First-principles data

| Compound | Space group | Case | Functional | Distance from the Si atom to its nearest neighbour, As (charge -1) [Å] | Displacement of the Si atom from the lattice site (charge -1) [Å] |
|---|---|---|---|---|---|
| ordered In0.25Al0.75As | P-43m, No. 215 | Si replacing Al, chemically ordered alloy | r2SCAN | 2.41 | 1.42 |